DFT results

- 4-cation-layer free-standing (001) slab of α-PbO₂-structured TiO₂ (Pbcn), indices based on a 4.5 × 5.5 × 4.9 Å unit cell, bare surfaces: r2SCAN+rVV10 (remark: not checked against measurements) longitudinal surface stress along the 4.54 Å edge of the surface cell (negative if compressive) 0.25 N/m, surface stress perpendicular to the 4.54 Å cell edge (tensile positive) 0.32 N/m, magnitude of the surface shear stress along the 4.54 Å cell edge 0.01 N/m